Simulation summary

NbRh2Be [P4/mmm] / DFT (r2SCAN) / net spin moment 0.00 μ_B/atom
BrLuO [P4/nmm, #129] / hybrid DFT (HSE06) / enthalpy of formation -3.01 eV/atom
ordered Cs0.5Na2.5As [Immm, #71] / r2SCAN+rVV10 / relative mass taken up as O2 in the first step 4.0 %
Na2BaSnS4 (sodium barium tin sulfide) [Fddd, #70] / DFT (PBE) / density ρ 3.27 g/cm3 / decomposition energy (negative if stable) -6 meV/atom / cohesion energy 3.62 eV/atom [experiment: Na2BaSnS4 (tetragonal, I-42d): density = 3.498 g/cm³ (single crystal, calculated from X-ray cell)]
O4SiTi [F-43m, #216] / DFT (r2SCAN) / density ρ 1.89 g/cm3 / decomposition energy (negative if stable) 85 meV/atom / cohesion energy 6.54 eV/atom
LuAgPb intermetallic [P-62m, #189] / DFT (r2SCAN) / bulk modulus K 77 GPa
MnB2O4 [C2221] / r2SCAN+U / enthalpy of formation -2.43 eV/atom
Sc2RuCd intermetallic [P4/mmm, #123] / DFT (r2SCAN) / shear modulus G 43 GPa / elastic modulus (E) 113 GPa
LaPt4B [P6/mmm] / DFT (r2SCAN) / net spin moment 0.00 μ_B/atom
NiScF6 [R-3] / r2SCAN+U / enthalpy of formation -3.03 eV/atom
Y3Mg3BeSi2 (yttrium magnesium beryllium silicide) [P-62m, #189] / DFT (r2SCAN) / shear modulus G 55 GPa / elastic modulus (E) 131 GPa
LiScCo4 intermetallic [F-43m, #216] / DFT (r2SCAN) / density ρ 6.11 g/cm3 / decomposition energy (negative if stable) 50 meV/atom / cohesion energy 4.17 eV/atom / density of states at the Fermi energy 0.66 per eV per atom